Calculated properties

With PBEsol, we obtain for B1 MgO in which 1 Mg atoms are replaced by Li and 1 O atoms by F, in 16 formula units (most favorable arrangement found, cell and ions relaxed, space group I4mm, referred to pseudo-cubic axes a ≤ b ≤ c) (remark: the same calculation in PBEsol on the r2SCAN+rVV10 structure missed its lab check) an ion-clamped dielectric constant in the a direction of 3.11, an ion-clamped dielectric constant along b of 3.11 and a c-axis electronic dielectric constant of 3.11.
With PBEsol, we obtain for a rutile TiO2 supercell (16 formula units) with 1 Be and 1 W substituting for Ti atoms (most stable ordering identified (P1), optimized at zero stress, undistorted rutile axes labeled so that a ≤ b) (remark: the same calculation in PBEsol on the r2SCAN+rVV10 structure missed its lab check; the rutile cell is partly reconstructed; the rutile cell can't hold a distortion that may lower it) an ion-clamped dielectric constant in the a direction of 6.75, an ion-clamped dielectric constant along b of 6.83 and a c-axis electronic dielectric constant of 7.80.
Calculations on rock-salt MgO with 2 Nb for Mg and 6 Li for Mg in 16 formula units (lowest arrangement found, stress-free, space group Fmmm, pseudocubic axes a ≤ b ≤ c) with PBEsol (remark: the same calculation in PBEsol on the r2SCAN+rVV10 structure missed its lab check) yield an ion-clamped dielectric constant in the a direction of 3.71, an ion-clamped dielectric constant along b of 3.66 and a c-axis electronic dielectric constant of 3.66.
With LDA, we obtain for a (001) superlattice of perovskite SrTiO3 and SrHfO3 (1 and 3 cation planes in turn, stress-free, space group Pc, pseudocubic axes a ≤ b) (remark: the same calculation in PBEsol on the r2SCAN+rVV10 structure missed its lab check) an ion-clamped dielectric constant in the a direction of 4.68, an ion-clamped dielectric constant along b of 4.68 and a c-axis electronic dielectric constant of 4.76.
Calculations on anatase TiO2 with 1 Bi for Ti and 1 interstitial H in 16 formula units (lowest arrangement found, stress-free, space group Pm, the ideal anatase cell's axes a ≤ b) with LDA (remark: the same calculation in PBEsol on the r2SCAN+rVV10 structure missed its lab check) yield an ion-clamped dielectric constant in the a direction of 6.84, an ion-clamped dielectric constant along b of 6.62 and a c-axis electronic dielectric constant of 6.17.
With LDA, we obtain for a perovskite (BaTiO3)_8 cell with La occupying 1 and Na occupying 1 of the Ba positions (lowest-energy configuration found, zero stress, space group Cm, pseudocubic axes with a ≤ b ≤ c) (remark: the same calculation in PBEsol on the r2SCAN+rVV10 structure missed its lab check) an ion-clamped dielectric constant in the a direction of 6.41, an ion-clamped dielectric constant along b of 6.31 and a c-axis electronic dielectric constant of 6.31.
With LDA, we obtain for anatase-structured TiO2–GeO2 ordered as a (100) superlattice (2 and 1 cation planes in turn, stress-free, space group Imma, the ideal anatase cell's axes) (remark: the same calculation in PBEsol on the r2SCAN+rVV10 structure missed its lab check) an ion-clamped dielectric constant in the a direction of 5.77, an ion-clamped dielectric constant along b of 5.77 and a c-axis electronic dielectric constant of 5.51.
Calculations on 8-formula-unit perovskite BaTiO3 supercell with 4 K for Ba and 4 Ta for Ti (a single unstressed quasirandom cell of Cc symmetry, pseudocubic lattice parameters a ≤ b ≤ c) with PBEsol (remark: the same calculation in PBEsol on the r2SCAN+rVV10 structure missed its lab check) yield an ion-clamped dielectric constant in the a direction of 5.65, an ion-clamped dielectric constant along b of 5.52 and a c-axis electronic dielectric constant of 5.52.